Simulation summary

PET-MAD-S 1.6 (machine-learned potential) run on In4PNSb2 (space group Amm2, #38) finished: mean atomic volume = 27 Å³/atom
HSE06 run on titanium palladium antimonide TiPd2Sb (space group P4/mmm, #123) (remark: without LO-TO splitting) finished: highest-frequency Γ mode without LO–TO splitting = 244 cm^-1
vdW-DF run on indium niobium fluoride InNbF6 (space group Fm-3m, #225) finished: me* = 4.10 mₑ
HSE06 run on Ag3SbO4 (space group P-43n, #218), -2% [110] uniaxial strain finished: mean atomic volume = 16 Å³/atom
HSE06 run on CaLaAgSeTe2 (space group Cmcm, #63) finished: formation energy per atom = -1.5 eV atom⁻¹
r2SCAN run on intermetallic BaCuZn2Ga (space group Imm2, #44), constrained to the BaAgZn2Ga lattice finished: DOS near EF (about ±0.2 eV) = 0.442 states/eV per atom, directionally averaged bare plasma frequency = 4.119 eV, direction-averaged ρλ = 20.16 10⁻¹⁶ Ω m²
TASK run on KGeSb (space group P6_3mc, #186) finished: calculated minimum vertical band gap = 1.208 eV
PBEsol run on Mg5S3Se2 (space group Cm, #8), (001) plane strained biaxially by +1.2% (remark: without LO-TO splitting) finished: highest-frequency Γ mode without LO–TO splitting = 352 cm^-1
PBEsol run on intermetallic TiW6Ga (space group Amm2, #38) finished: mean atomic volume = 16 Å³/atom
LDA run on Cd4STe3 (space group P3m1, #156) finished: formation energy per atom = -0.4 eV atom⁻¹
r2SCAN run on intermetallic GaAl2Bi3 (space group Imm2, #44) finished: wavenumber of the lowest-lying optical phonon at the Brillouin zone centre (negative if imaginary) = 42.47 cm^-1, direction-averaged lattice contribution to the thermal conductivity at 300 K = 18.71 W m⁻¹ K⁻¹, average κL at 300 K (isotopically pure) = 18.76 W m⁻¹ K⁻¹
SevenNet-0 (machine-learned potential) run on intermetallic Mg3Zn2Ag3 (space group P-62m, #189) (remark: without LO-TO splitting) finished: highest-frequency Γ mode without LO–TO splitting = 236 cm^-1